According to r2SCAN, the Σ9 (221)[1-10] symmetric tilt grain boundary in bcc Ta has a minimum Ta-Ta distance of 2.57 Å.